First-principles data

We ran DFT (r2SCAN) on a neutral Rh antisite on the Al site (site 8 of 8) in Al₈IrRh₂ (P1, No. 1) (33-atom cell) and found that its D(E) averaged from about 0.4 eV below to about 0.4 eV above EF is 0.333 states/eV per atom. When Au₂Cu₂SbSn (I4mm, No. 107) is calculated with PET-MAD-S 1.6 (machine-learned potential), the V/N is 18.5 Å³/atom. We ran hybrid DFT (HSE06) on Al₂CNSc₆ (Fm3̄m, No. 225) and found that its D(E) averaged from about 0.4 eV below to about 0.4 eV above EF is 0.290 states/eV per atom. We ran DFT (PBEsol) on the (100) surface of MnAlGe (Pnma) (9.3 Å film) (remark: doubtful) and found that its work function φ is 4.40 eV. When Cu8Pt3 (C2/m) is calculated with PET-OMat-S (machine-learned potential), the ΘD (elastic) is 288.4 K. When Ga-site Si in GaMg₅Sn (P4/mmm, No. 123) (1 in 8) is calculated with DFT-LDA (remark: doubtful: it includes the strain energy of another functional's geometry), the substitutional energy is 0.23 eV. When Ga₂GeMgO₆ (C2/c, No. 15) is calculated with hybrid DFT (HSE06), the computed min. direct gap is 4.112 eV. When CsScS2 (R3m) is calculated with DFT (r2SCAN), the average electron effective mass is 0.64 m0. We ran MACE-MPA-0 (machine-learned potential) on Ru₃Ta (P6₃/mmc, No. 194) and found that its formation energy per atom is -0.20 eV atom⁻¹. We ran DFT (r2SCAN) on a neutral Pd antisite on the Zr site (14-fold site) in P₄Pd₄Zr₃ (Immm, No. 71) (33-atom cell) and found that its average nearest-neighbor outward relaxation at the defect site is 0.002 Å and its maximum host-atom displacement Δr_max is 0.141 Å. We ran DFT (r2SCAN) on a neutral vacancy on the Pt sublattice (site 2 of 4) in Pt₉Sc₂V (P4/mmm, No. 123) (24-atom cell, from the pure elements) (remark: doubtful: it includes the strain energy of another functional's geometry) and found that its defect formation enthalpy ΔHf is 1.58 eV. We ran SevenNet-l3i5 (machine-learned potential) on Ge-site Sn in Cu₂GeS₃ (Cmc2₁, No. 36) (1 in 6) and found that its substitutional energy is 0.02 eV. We ran PET-MAD-S 1.6+D3(BJ) (machine-learned potential) on As₄CdSi₂Zn (I4̄, No. 82) and found that its bulk elastic modulus is 70 GPa. When a (110) thin film of Cl₆Cs₂NaTi (about 11 Å thick, with I for the outermost Cl) is calculated with hybrid DFT (HSE06), the highest spin moment of any atom is 0.890 μB. When Ba₃CaIn₄Rh₈ (R3̄m, No. 166) is calculated with DFT (PBEsol), the D(E) averaged from about 0.4 eV below to about 0.4 eV above EF is 0.737 states/eV per atom and the ΔH_mix relative to BaRh₂In (R3̄m) and CaRh₂In (R3̄m) is 7.130 meV per atom. We ran DFT (r2SCAN) on a neutral vacancy on the Pd sublattice (site 1 of 4) in HfPd₉Sc₂ (P4/mmm, No. 123) (24-atom cell, from the pure elements) and found that its defect formation enthalpy ΔHf is 2.09 eV. When a neutral Fe antisite on the La site in FeLa₂O₆Pd (R3̄, No. 148) (30-atom cell, from the pure elements) is calculated with hybrid DFT (HSE06) (remark: not the ground state; doubtful: it includes the strain energy of another functional's geometry), the defect formation enthalpy ΔHf is 5.74 eV. When Ge₂PdY₃Zn₃ (P6̄2m, No. 189) is calculated with PET-OMat-S (machine-learned potential), the frequency of the lowest Γ-point optical mode (negative values denote imaginary frequencies) is 94.71 cm^-1. We ran hybrid DFT (HSE06) on GeO₅Sr₃ (I4/mcm, No. 140) and found that its computed largest eigenvalue gap in the neighborhood of the Fermi level is 4.415 eV and its computed gap between the highest occupied and lowest unoccupied levels is 4.415 eV. We ran PET-OMat-S (machine-learned potential) on NiPd₉Sn₂ (P4/mmm, No. 123) (remark: not the ground state) and found that its modulus of rigidity (Hill average) is 45.84 GPa, its VRH Young's modulus is 124.9 GPa, its C11 is 188.6 GPa, its C12 is 129.4 GPa, its C13 is 134.4 GPa and its C33 is 186.1 GPa. When the (100) face of EuF₇Sn (P2₁, No. 4) (11.8 Å film) is calculated with DFT (r2SCAN), the surface energy σ is 0.79 J/m². We ran DFT (PBEsol) on the (001) face of Al₈In (I4/mmm, No. 139) (6.0 Å film) and found that its surface energy σ is 0.99 J/m². When Si-site Zn (site 1 of 3) in orthorhombic BaSi₂ (Pnma, No. 62) (1 in 32) is calculated with r2SCAN+rVV10, the substitutional energy is 1.28 eV. When HfNi₈ (I4/mmm, No. 139) is calculated with PET-OMat-S (machine-learned potential), the modulus of rigidity (Hill average) is 77.81 GPa, the VRH Young's modulus is 205.3 GPa, the C11 is 318.1 GPa, the C12 is 92.54 GPa, the C13 is 157.1 GPa and the C33 is 253.6 GPa. We ran optB88-vdW on the (100) face of Mo₂Pt₅Rh₂ (C2/m, No. 12) (16.5 Å film) (remark: doubtful: it includes the strain energy of another functional's geometry) and found that its surface energy σ is 2.41 J/m². We ran r2SCAN+SOC on the (100) surface of YTiNbIr2 (I-4m2) (8.6 Å film) and found that its D(E) averaged from about 0.2 eV below to about 0.2 eV above EF is 0.932 states/eV per atom. When Pt-site Cu in orthorhombic PtSi (Pnma, No. 62) (25% Cu) is calculated with LDA (VWN), the D(E) averaged from about 0.4 eV below to about 0.4 eV above EF is 0.291 states/eV per atom. When the (100) face of okayamalite (B₂Ca₂O₇Si) (10.6 Å film) is calculated with HSEsol, the computed energy band gap is 6.18 eV. When OTeZr (Cmc2₁, No. 36) is calculated with MS-PBEl, the computed energy band gap is 0.00 eV. When AuCl₆Cs₂Cu (I4/mmm, No. 139) is calculated with DFT (PBEsol), the strong-absorption edge at α = 10 × 10⁴ cm⁻¹ is 0.466 eV, the refractive index at a wavelength of 589 nm is 1.243, the refractive index at a wavelength of 193 nm is 2.173 and the optical extinction coefficient at a wavelength of 193 nm is 0.381. We ran hybrid DFT (HSE06) on a neutral In-on-Sn antisite (next to 3 Cu) in AuCuIn2Sn4 (P3m1) (32-atom cell, from the pure elements) (remark: doubtful: it includes the strain energy of another functional's geometry) and found that its defect formation enthalpy ΔHf is -0.17 eV. We ran DFT (r2SCAN) on P substituting for Te (site 2 of 2) in Sn6S2SeTe3 (C2/m) (1 in 9) (remark: doubtful: the cells may differ in a second way, such as a distortion that only some of them made, so their differences needn't come from the stated change) and found that its unit cell dimension a is 7.497 Å, its b-axis length is 13.31 Å, its c lattice constant is 7.409 Å, its ⟨d⟩ from the doped site to its 6 NNs is 2.885 Å and its volume change per atom is 0.436 %.